Calculated properties

- Ni substituting for one Cu atom in the first layer of the Cu(110) surface: RPBE on rescaled rev-vdW-DF2 geometries (remark: the same calculation in rev-vdW-DF2 missed its lab check on pure metals) substitution energy (Ni taken from ferromagnetic solid Ni, Cu returned to solid Cu) 0.41 eV, segregation energy (from the like site 3.7 Å deep, negative if this site is favored) 0.44 eV
- N_Ta in Al3Ta(110) (Al-terminated, site depth 1.3 Å), N shifts off the site during geometry optimization: r²SCAN+rVV10 on rescaled rev-vdW-DF2 geometries (remark: the same calculation in rev-vdW-DF2 missed its lab check on pure metals) substitution energy (N taken from gaseous NH3 minus 3/2 H2, Ta returned to solid Ta) 2.59 eV, segregation energy (from the like site 4.0 Å deep, negative if this site is favored) 0.15 eV
- Si-terminated ZrSi2(021) with one Si atom in the surface plane replaced by Al, axes c < a < b: rev-vdW-DF2 (remark: this method missed its lab check on pure metals) substitution energy (Al taken from solid Al, Si returned to solid Si) 0.47 eV, segregation energy (from the like site 5.6 Å deep, negative if this site is favored) -0.07 eV
- Ir on Ni's site in amorphous Ni50Ta50, mean over sites: RPBE on r²SCAN geometries (remark: not checked against measurements; a learned potential made the glass; only 2 sites gave a value) substitution energy (against bulk Ir and bulk Ni) -0.54 eV